First-principles data

With ωB97X-D3(BJ), we obtain for gaseous TaFCl2 (name: dichlorofluorotantalum) (remark: a ground state's spin is unsure) a charge on the Ta atom from Hirshfeld population analysis (HPA) of 0.45 e, a charge on the F atom from Hirshfeld population analysis (HPA) of -0.19 e and a Hirshfeld charge on each Cl atom of -0.13 e.

Calculations on the reaction AcOH → C2H3O2* + H* (by C-H scission; AcOH = acetic acid) on clean (110) surface of tungsten (10 Pa gas pressure, 1.13 nm² cell) with transition-state theory on r2SCAN+rVV10 (remark: this method missed its lab check on sticking probabilities; the adsorbed molecule has a nearly broken bond) yield a log10 of the attempt frequency for reaction from the adsorbed state in s⁻¹ at 250 °C of 12.9 and a log k (base 10, k in s⁻¹) for the surface reaction from the adsorbed state at 250 °C of 6.1.

With r2SCAN-D4//ωB97X-D3(BJ), we obtain for the gas-phase dissociative electron attachment e⁻ + SnHMe → SnMe⁻ + H (remark: not checked against measurements) a thermodynamic energy threshold E_thr at 0 K of 1.49 eV.

Calculations on one N2 molecule in organosilicate glass (SiCOH) with 25% of its bridges as Si-CH2-Si (Si32C16O48H32 model) with r2SCAN+rVV10 (remark: not checked against measurements; the glass is a bond-switching model; in some cells the top is approximate, as no saddle converged) yield a median percolation barrier for permeation through 5 glass cells, each measured from the free gas of 0.53 eV, a zero-point-corrected permeation barrier (maximum along the most favorable pathway through the glass, referenced to the isolated gas-phase species, median of 5 simulation cells) of 0.57 eV, a median diffusion activation energy ED (5 cells, maximum along the most favourable pathway through the glass, measured from the most stable site) of 0.79 eV and a ZPVE-corrected diffusion energy barrier (top of the easiest percolation path through the glass, lowest-energy site taken as zero, median over 5 cells) of 0.81 eV.

Calculations on the reaction MoOCl4 → MoOCl3* + Cl* on clean (0001) surface of cobalt (A = 0.84 nm² per cell) with optB88-vdW//r2SCAN+rVV10 (remark: r2SCAN+rVV10 missed its lab check on barriers; a lower path may exist; its electronic state is in doubt; the adsorbed molecule has a nearly broken bond) yield an activation barrier from the adsorbed state of 0.17 eV.

With PBE0-D3(BJ)//ωB97X-D3(BJ), we obtain for the gas-phase ion-pair formation e⁻ + ZrMeCl2 → ZrCl2⁺ + CH3⁻ + e⁻ (remark: not checked against measurements) a thermodynamic energy threshold E_thr at 0 K of 10.38 eV.

Calculations on an In atom (with a share of the trapped electrons; neighbours O at 2.09, 2.20, 2.21 and 2.30 Å; nearest metal In at 2.90 Å; 2.8 Å from the defect) at an O vacancy holding one H (charge -1; as H on metal; the missing O was bonded to 3 In and 1 Zn; nearest metals Zn at 1.9 Å, In at 2.2 Å, In at 2.2 Å, In at 2.8 Å and Zn at 3.5 Å) in amorphous 2:1:1 indium-gallium-zinc oxide with r2SCAN ΔSCF (remark: not checked against measurements; a learned potential made the glass; it may ionize in a larger cell; metals trap two of the electrons, and in HSE06 such forms are almost never as stable as charge +1; without the cell's charged background, about 0.2 eV higher per unit of positive charge) yield an In 3d core-level shift (CLS) from the mean In binding energy in the pristine film of -0.14 eV.

With r2SCAN+rVV10, we obtain for PCl3 on H-terminated Si0.5Ge0.5(100)-(2×1), with one H per dimer atom (molecularly adsorbed at 0.82 per nm²) (remark: one random arrangement of the alloy) an adsorbate charge state from Bader charge analysis (net charge, electron gain negative) of -0.03 e and a VL shift upon adsorption of 0.16 eV.

With r2SCAN+rVV10, we obtain for clean amorphous InGaZnO4 with adsorbed H2S (molecularly adsorbed at 0.86 per nm²) (remark: one small patch, and a learned potential made the glass; at best metastable, as a reacted form is lower in r2SCAN+rVV10) a surface deformation energy of 0.23 eV, a distortion energy of the adsorbate, E_dist,ads of 0.02 eV, a ΔE_int of the deformed adsorbate and slab of -1.16 eV, a non-local van der Waals contribution to the adsorption energy of -0.20 eV, a change in vibrational zero-point energy (ZPE) due to adsorption of 0.08 eV and a top harmonic vibrational wavenumber of the adsorbate of 2608 cm-1.

With r2SCAN + transition-state theory with r2SCAN vibrations, we obtain for a vacant Al site in CuAl [C2/m] (angle between the a and c axes of 125°) (remark: this method missed its lab check on diffusion in compounds; its lowest form is Cu vacancy plus Cu on Al's site; the path runs obliquely to this direction) a log10 Dd ∥ c (defect diffusivity in cm²/s, T = 300 °C) of -11.5.

Calculations on substitutional Co on the Be site in α-BeO with HSE06 (remark: less sure for a partly filled d or f shell; the host's gap may be too narrow; this method missed its lab check) yield a (-2/-3) level relative to the valence band maximum of 9.16 eV and a (-2/-3) level's depth below the conduction band minimum of 0.41 eV.

Calculations on a Hf atom (in Cl3Hf; bonded to 3 Cl, and to P of the surface) of the adsorbed product of the step HfCl4 → HfCl3* + Cl* on bare InP (110) substrate (0.68 nm⁻² coverage) with PBEsol ΔSCF on r2SCAN+rVV10 geometries (remark: its lab check passed, but had no case like this; its calibration, in a metal, may not carry over; the product may have lower forms; less sure, as electrons probably drifted into a level that the hole pulls down; less sure for a transition metal in a compound) yield a Hf 4f7/2 BE (vs. E_vac of the adsorbate-free surface, one-point calibration to experiment) of 21.71 eV.

Calculations on the first intermediate in the aqueous cleavage of the B-N bond of B(OH)2-NHBH2 (a cluster model of boron nitride) by water (helped by H3PO4) (3 further explicit waters, etchant at 1 mol/L, associative path; at this point: adduct) with ωB97M-V/SMD//B3LYP-D4 yield a Wiberg bond order (WBO) of the boron–nitrogen bond to the leaving group of 0.84, an IAO partial charge of the central B of 0.87 e and a q_IAO(leaving N) of -0.80 e.

With optB88-vdW//rev-vdW-DF2, we obtain for MoH [P63/mmc] (remark: not checked against measurements) a ΔfH at T = 298 K, harmonic, referenced to Mo(s) + H2(g) at p(H2) = 1 bar of 0.028 eV per atom.

With r2SCAN+rVV10, we obtain for a shorted capacitor of wurtzite AlN (0001) between Ir(110) electrodes (8 cation planes thick, fcc Ir strained to fit the film, abrupt single-domain model) (remark: not checked against measurements) an out-of-plane zero-field polarization of the structure at the film center, relative to the layered hexagonal phase of 133.6 μC/cm2, an electric displacement field (D) at the film midplane of 132.3 μC/cm2, an out-of-plane strain ε33 at the film's midplane (reference: bulk at the same in-plane lattice) of -0.1 % and a mean out-of-plane polar cation–anion displacement δz in the bulk crystal of 0.59 Å.

Calculations on C49 TiSi2 (monocrystalline with (111) top facet, current flow along [10-1], zero surface specularity) with r2SCAN + a Boltzmann size-effect model (remark: not checked against measurements; its bulk resistivity comes from a calculation that missed its lab check) yield a resistivity at 295 K for a film thickness of 5 nm of 34.7 μΩ-cm, a resistivity at 295 K for a film thickness of 10 nm of 24.4 μΩ-cm and a resistivity at 295 K for a film thickness of 20 nm of 18.8 μΩ-cm.